Computed values

monoclinic zirconia (space group P2$_1$/c, No. 14), substitutional lanthanum on the zirconium site complexed with interstitial hydrogen, charge 0; r2SCAN (remark: such values missed their lab check, which had only other elements); initial-state Zr 3d BE shift vs. pristine bulk (one atom at 2.6 Å from the defect center, lower-valued of 2 distinct environments there) -0.05 eV; initial-state Zr 3d core-level binding energy shift relative to the pristine crystal for an atom 2.6 Å from the defect center (higher value of 2 inequivalent site types at that distance) 0.19 eV; initial-state chemical shift of the zirconium 3d binding energy for one atom 4.4 Å from the centre of the defect, referenced to the perfect lattice 0.05 eV